ordered FeS0.5Te0.5 (P-6m2, No. 187)
functional: SevenNet-l3i5 (machine-learned potential)
remark: doubtful: it relaxed to a cell whose proportions differ from the given one's by over 8%
frequency of the lowest Γ-point optical mode (negative values denote imaginary frequencies): -92.07 1/cm

ordered Sc0.5In0.5N (P4/mmm, No. 123), uniaxial [110] strain of +1.2%
functional: DFT-PBEsol
frequency of the lowest Γ-point optical mode (negative values denote imaginary frequencies): 140.3 1/cm

CdPbSeTe (Pmm2, No. 25)
functional: PW91
frequency of the lowest Γ-point optical mode (negative values denote imaginary frequencies): 29.32 1/cm

Hf2ZrC2N (P-3m1, No. 164)
functional: MACE-MPA-0 (machine-learned potential)
frequency of the lowest Γ-point optical mode (negative values denote imaginary frequencies): 91.13 1/cm

marcasite-type RuAs2 (Pnnm), +3% biaxial strain in the (001) plane
functional: DFT-r2SCAN
frequency of the lowest Γ-point optical mode (negative values denote imaginary frequencies): 126.2 1/cm

gallium selenide, 2D form, ε = +1% along the shortest lattice translation, zero transverse strain
functional: PET-MAD-S 1.6 (machine-learned potential)
frequency of the lowest Γ-point optical mode (negative values denote imaginary frequencies): 53.92 1/cm

antifluorite magnesium plumbide, (001) plane strained biaxially by -0.75%
functional: EAM (force field)
frequency of the lowest Γ-point optical mode (negative values denote imaginary frequencies): 153.4 1/cm

alpha-Mg3Bi2 (P-3m1)
functional: PET-MAD-S 1.6 (machine-learned potential)
frequency of the lowest Γ-point optical mode (negative values denote imaginary frequencies): 57.87 1/cm